formula & symmetry & functional & remark & result \\
\hline
CdNiO2 & R-3m & LDA & - & average band velocity magnitude at EF 2.000 10⁵ m/s; max. atomic spin moment ms 1.476 μ_B \\
fcc Sb & No. 225 & LDA & doubtful & average band velocity magnitude at EF 14.08 10⁵ m/s \\